* SrMg2F6 [P-31m]: LDA ΔHf -3.96 eV per atom
* barium lanthanum aluminum germanide BaLaAl2Ge2 [P-3m1], (11-20) face, 4.3 Å thin film: r2SCAN mean nearest-neighbour (NN) spacing 2.762 Å, slab thickness d between the centres of the outermost atoms 2.548 Å, closest atom–atom distance 2.453 Å